First-principles data

We ran r2SCAN, with independent particles on monoclinic LiRuO2 (space group #12) (gap: own, wavelength: 248, period: 100, width: 30, height: 150) and found that its film refractive index at 248 nm is 2.62 and its 248 nm k value of the film is 0.32.
When 2H-TaS2 (space group P63/mmc) is calculated with r2SCAN meta-GGA, the polarization contrast in reflectance at 633 nm is 10 points.